First-principles data

Sb$_4$S$_3$ (Pnma) | r2SCAN+D3, from the elastic constants | longitudinal sound speed of a polycrystal: 2.12 km/s | shear sound speed of a polycrystal: 1.22 km/s | Debye temperature from the elastic constants: 127 K
Ag2CdSiTe4 (I-4), temperature: 600, bands: hse06, carriers: electrons, doping: 19 | perturbation theory (r2SCAN) | electronic permittivity, as AMSET was given it: 9.1
K$_3$VO$_4$ (tripotassium orthovanadate) (P2$_1$3) | HSE06 with spin-orbit coupling | theoretical band gap: 5.74 eV
bixbyite indium sesquioxide | r²SCAN | density: 7.03 g/cm³ | energy above competing phases: -516 meV/atom | cohesive energy: 4.50 eV/atom; vs experimental value: density 7.18 g/cm³ (bcc), cohesive energy 4.4626 eV per atom (cubic, 0 K)
MgCdSn$_2$P$_4$ (magnesium cadmium tin phosphide) (I$\bar{4}$), (121)-oriented surface | r2SCAN+rVV10 | surface energy: 0.95 J/m²
Zn4Te3S (P-43m) | r2SCAN+rVV10 | shear modulus: 27 GPa | Young's modulus: 70 GPa
TlAs (F-43m), (110) surface | r²SCAN | surface energy: 0.38 J/m²
calcite-type TiBO3 (R-3c) | r²SCAN (remark: the magnetic order is undecided) | magnetic moment: 0.20 μB per atom
TmRhO$_3$ (thulium rhodium oxide) (Pnma), (021)-oriented surface | r2SCAN+rVV10 | surface energy: 2.33 J/m²
PrAuSn intermetallic (P6$_3$mc) | r²SCAN | volume: 25.5 Å³ per atom
SrPdAu$_4$ intermetallic (P$\bar{6}$m2), (11$\bar{2}$1)-oriented surface | r²SCAN | surface energy: 0.96 J/m²
LiYAg2Sb2 (lithium yttrium silver antimonide) (P-3m1, No. 164) | r²SCAN | formation energy: -0.61 eV per atom
ZrTi2PdO (I4/mcm) | r²SCAN | magnetic moment: 0.00 μB per atom
Ca$_3$PbSe$_4$ (calcium lead selenide) (Pmmm) | HSEsol, of the electrons alone, at long wavelengths | birefringence: 0.314 | refractive index: 2.618
NbVO4 (C2/m) | r2SCAN+U | formation energy: -2.83 eV per atom
La$_5$Ir$_2$ intermetallic (C2/c) | r²SCAN (remark: the magnetic order is undecided) | magnetic moment: 0.05 μB per atom
BaLu$_2$O$_4$ (barium lutetium oxide) (Pnma) | r2SCANh (remark: without LO-TO splitting) | highest zone-center phonon: 589 cm⁻¹
Cu2InGaS4 (I-42m) | derived from AMSET without the carriers' screening of phonons (r2SCAN's bands fitted to HSE06's, with spin-orbit coupling), and from the phonons' Boltzmann equation (r2SCAN) | peak figure of merit with holes at 600 K for the lattice scaled from 300 K: 0.322
Hf$_3$TaAl$_2$C$_2$ (hafnium tantalum aluminum carbide) (P3m1), (10$\bar{1}$0)-oriented surface | r²SCAN | surface energy: 2.02 J/m²
Rb$_2$TiTeO$_6$ (R3) | full matrix elements in PBEsol, on HSE06's bands | hole mobility from full matrix elements: 0.2 cm²/(V s)
BaZn$_2$Si$_2$O$_7$ (Cmcm) | r²SCAN | lattice thermal conductivity along a at 300 K by the Boltzmann equation in r2SCAN: 3.39 W/(m K) | lattice thermal conductivity along b at 300 K by the Boltzmann equation in r2SCAN: 1.98 W/(m K) | lattice thermal conductivity along c at 300 K by the Boltzmann equation in r2SCAN: 2.91 W/(m K) | free path beyond which half of the heat is carried at 300 K by the Boltzmann equation in r2SCAN: 26.3 nm | mean lattice thermal conductivity with one isotope of each element at 300 K by the Boltzmann equation in r2SCAN: 2.78 W/(m K) | share of the heat-carrying phonons' scattering that is by four-phonon collisions at 300 K by the Boltzmann equation in r2SCAN: 11.0 %
PdTe2 (P-3m1) | G₀W₀@r2SCAN | lifetime of electrons at 2 eV by G0W0: 4.4 fs | inelastic mean free path of electrons at 2 eV by G0W0: 2.8 nm | inelastic mean free path of electrons at 5 eV by G0W0: 2.5 nm | lifetime of holes at 2 eV by G0W0: 8.9 fs | inelastic mean free path of holes at 2 eV by G0W0: 6.5 nm
Co$_5$Al$_3$ intermetallic (P4/mmm) | r²SCAN | density: 6.87 g/cm³ | energy above competing phases: 34 meV/atom | cohesive energy: 4.67 eV/atom | states at Fermi level: 0.50 per eV per atom
Sc$_3$RuAg$_2$ intermetallic (Cmmm) | r²SCAN | theoretical band gap: 0.00 eV